Simulation summary

| Formula | Space group | Case | Theory | Result |
|---|---|---|---|---|
| Ba3CaTa4Ir4 | #107 | - | SG4 | average DOS within approximately ±0.4 eV of the Fermi level 0.842 states/eV per atom |
| Ba2Ag2ZrSe4S | Cm | - | PET-OMAD-S (machine-learned potential) | ΔH_f -1.28 eV atom⁻¹ |
| LuCu2O4 | #88 | +1% uniaxial strain along [001] | DFT-PBEsol | net spin moment 0.12 μB/atom |
| C4H8N2Se4 | #12 | - | r2SCAN+D3(BJ) | cell volume per atom 15.4 Å³/atom |